Computed values

Q: What does collision-limit rate theory on PW6B95-D3(BJ)//ωB97X-D3(BJ) give for the gas-phase ligand exchange RhCl(CO)2 + Ga(CH3)3 → Rh(CH3)(CO)2 + Ga(CH3)2Cl (remark: not checked against measurements; no saddle was found, and the real rate may be far lower; the pair may be trapped as a complex)?
A: The upper bound on log10(k∞/cm³ molecule⁻¹ s⁻¹) at 100 °C is -9.6, the upper bound on log10(k∞/cm³ molecule⁻¹ s⁻¹) at 200 °C is -9.5, the upper bound on log10(k∞/cm³ molecule⁻¹ s⁻¹) at 300 °C is -9.5 and the upper bound on log10(k∞/cm³ molecule⁻¹ s⁻¹) at 400 °C is -9.5.

Q: What does ωB97M-V//r2SCAN+rVV10 give for the reaction Al(OiPr)* + 2 F* → AlF2(OiPr)(g) at the added Al atom (originally bonded to 5 F) on α-AlF3(01-12) with one added AlF3 unit (1.92 nm² cell) (remark: not checked against measurements)?
A: The energy to desorb the etch product is 3.98 eV.

Task: estimate the RPBE//rev-vdW-DF2 result for the reaction SiH2I2* → SiH2I* + I* on Ni-terminated δ-Ni2Si(100) (axes b < a < c) precovered with 5.7 I per nm² (1.05 nm² cell) (remark: a lower path, on which other bonds change too, may exist).
Answer: ETS − E(gas-phase reactant) 1.93 eV and ΔETS relative to the clean surface (gas-phase reference for both) 3.01 eV

Q: What does HSE06+D3(BJ)//r2SCAN+rVV10 give for Sb_6 cluster on the clean InP(110) surface (most stable cluster geometry obtained, surface reaction not included) (remark: the same calculation in r2SCAN+rVV10 missed its lab check)?
A: The cluster binding energy per atom vs. separated adatoms on the surface (positive = bound) is 0.94 eV, the Eb = (E_slab + n E_atom − E_cluster/slab)/n is 3.09 eV and the energy to split into supported clusters of 4 and 2 atoms is 1.43 eV.